At the PBE+U level, LiNiSbO4 [Imma] shows a largest on-site spin moment of 1.770 μB.